First-principles data

compound; space group; case; functional; density of states within about 0.2 eV of the Fermi level [states/eV per atom]
Ge2NbSi2W; Cm; +1% biaxial strain parallel to (001); revPBE; 0.266
CoPtPd2Si4; Pm; +0.75% uniaxial strain along [001]; revPBE; 0.269
Ag2Br3; R-3c; -; PBEsol; 1.108
Ca2Se3Sn2Te3; Cm; -; PBE; 0.190